Simulation summary

Calculations on a niobium-for-silicon substitution (Nb_{Si}) in dinickel orthosilicate (space group Fd-3m) (1-in-4 replacement) with r2SCAN+rVV10 yield a net spin moment of the cell of 15 μB and a largest spin moment on one atom of 1.626 μB.
With PBEsol, we obtain for a neutral tantalum-on-aluminum antisite defect (Ta_{Al}) (site 3 of 6) in ordered Ta0.25Nb0.75Al3 (space group P2/m) (simulation box of 32 atoms) a density of states within about 0.4 eV of the Fermi level of 0.282 states/eV per atom.
Calculations on Rh substituting for Ir in Ir2CuZn5 (space group I4/mmm) (1 in 8) with PET-OMat-S (machine-learned potential) yield a substitution energy of -0.5 eV.
With LDA, we obtain for an isolated sheet of HfSSe3Ta (space group Pm) (1-layer) (remark: doubtful) a work function of 5.2 eV.
With PET-OMat-S (machine-learned potential), we obtain for Co substituting for Ni in MgNiAu6 (space group P4/mmm) (1 in 4) a substitution energy of 0.6 eV.
With r2SCAN+D3(BJ)-ATM, we obtain for a bromine-for-sulfur substitution (Br_{S}) in In2S2Te (space group I41md) (1-in-12 replacement) (remark: doubtful: it includes the strain energy of another functional's geometry) a substitution energy of 1.0 eV.
With r2SCAN, we obtain for a lanthanum-for-barium substitution (La_{Ba}) in BaFS (space group C2/m) (1-in-8 replacement) a substitution energy of -0.4 eV.
Calculations on the (010) surface of Ni3AgSn2Bi (space group Cm) (10.4 Å film) with LDA (remark: doubtful: it includes the strain energy of another functional's geometry) yield a surface energy of 1.2 J/m2.
With PBEsol, we obtain for La2GaN3 (space group C2/c) a theoretical smallest direct gap of 1.846 eV.
With SOGGA, we obtain for the (100) surface of MgLaSn (space group I4/mmm) (9.1 Å film) a work function of 3.3 eV.
Calculations on a neutral yttrium-on-aluminum antisite defect (Y_{Al}) in Al3FeSn2Y3 (space group P-62m) (27-atom cell, chemical potentials of the pure elements) with PET-OMat-S (machine-learned potential) yield a formation energy of 0.9 eV.
With r2SCAN+SOC, we obtain for dizirconium silicide (space group P-62m) a density of states within about 0.2 eV of the Fermi level of 0.619 states/eV per atom.
With PBEsol, we obtain for a lead-for-germanium substitution (Pb_{Ge}) in GeLi2O5V (space group P4/nmm) (1-in-4 replacement) a net spin moment of the cell of 2 μB and a largest spin moment on one atom of 0.379 μB.
With PET-OMAD-S (machine-learned potential), we obtain for a (11-20) slab of As2BeK2Rb2 (space group R-3m) (8.5 Å thin film) a surface energy of 0.3 J/m2.
With MACE-MPA-0 (machine-learned potential), we obtain for a (100) slab of CGa2Ta4 (space group Pbam) (10.8 Å thin film) a surface energy of 2.0 J/m2.
With r2SCAN+D3(BJ), we obtain for a neutral vacancy on the gallium sublattice (V_{Ga}) in F6GaPd (space group P-1) (32-atom cell, chemical potentials of the pure elements) a formation energy of 8.1 eV.